Computed values

Within optB88-vdW//rev-vdW-DF2, C2H6 on θ-CuAl2(101), Al/Cu termination (remark: the same calculation in rev-vdW-DF2 missed its lab check on binding energies) is found to have a G_ads (harmonic), 10 Pa, 200 °C of 0.68 eV, a G_ads (harmonic), 10 Pa, 300 °C of 0.86 eV and a G_ads (harmonic), 10 Pa, 400 °C of 1.03 eV.
adsorbed RuF4 on Al/Ru-terminated RuAl(110) was studied in rev-vdW-DF2 (remark: this method missed its lab check on binding energies; some starts fell apart, so it may be short-lived), where its G_ads (harmonic), 10 Pa, 200 °C equals -3.76 eV, its G_ads (harmonic), 10 Pa, 300 °C equals -3.46 eV and its G_ads (harmonic), 10 Pa, 400 °C equals -3.16 eV.
surface-bound H2 on aluminum-terminated Ni2Al3(10-11) was studied in optB88-vdW//rev-vdW-DF2 (remark: the same calculation in rev-vdW-DF2 missed its lab check on binding energies), where its G_ads (harmonic), 10 Pa, 200 °C equals 0.62 eV, its G_ads (harmonic), 10 Pa, 300 °C equals 0.75 eV and its G_ads (harmonic), 10 Pa, 400 °C equals 0.88 eV.